1. orthorhombic Sc2InYN4 (Cmmm): PBEsol (remark: without LO-TO splitting) maximum zone-center phonon frequency (no LO-TO splitting) 623 1/cm
2. tetragonal Al2TeSe4 (I4/m), ε_biax = -1% in the (001) plane: r2SCAN (remark: without LO-TO splitting) maximum zone-center phonon frequency (no LO-TO splitting) 418 1/cm
3. rhombohedral YNiAuZn (R3m): HISS (remark: without LO-TO splitting) maximum zone-center phonon frequency (no LO-TO splitting) 203 1/cm
4. cubic IrSb2 (Fm-3m): MACE-MPA-0 (machine-learned potential) (remark: without LO-TO splitting) maximum zone-center phonon frequency (no LO-TO splitting) 138 1/cm